First-principles data

Compound; System; Theory; Remark; O 1s XPS binding energy referred to the vacuum level of the surface before adsorption and calibrated to a single measured peak [eV]; ΔBE(O 1s) vs. the substrate peak [eV]
amorphous SiO2 with 4.1 OH groups/nm²; "surface O atom (bonded to Si, and to Al of the adsorbate; 2.2 Å below the adsorbate-free surface's top heavy atom) beside reacted AlMe3 (split into C2H6Al (on O) and CH3 (on Si)), at a coverage of 0.69/nm²"; HSE06 ΔSCF on r2SCAN+rVV10 geometries; "its lab check passed, but had no case like this; one small patch, and a learned potential made the glass; the surface is metastable, as it has a lower form; other products may be lower"; 536.56; -1.61